Simulation summary

We ran r2SCAN+U on orthorhombic NaGdTiO4 (Pnma) and found that its D_calc is 4.74 g/cm3 and its E_hull (compound itself excluded from the hull) is 28 meV/atom.

We ran hybrid DFT (HSE06) on K2H2S3O11 (C2) and found that its calculated smallest direct band-gap energy E_g,dir is 7.42 eV.